formula & system & method & remark & Y 3d binding energy shift with respect to the corresponding site in the pristine bulk [eV] & ΔE$_{B}$(Y 3d) relative to the perfect-crystal Y site average [eV] \\
\hline
cubic Y$_{2}$O$_{3}$ & F-for-O substitution next to an O vacancy, charge +1, atom: Y with 4 O at 2.22 to 2.30 Å and 1 F at 2.35 Å, 2.3 Å from the defect & HSE06 ΔSCF on r2SCAN geometries & such values missed their lab check, which had only other elements & 0.06 & 0.03 \\